{"compound": "PtHfSSe3", "system": "nanosheet, biaxially strained in plane by +1%", "method": "PBE", "calculated minimum direct energy gap [eV]": 1.079}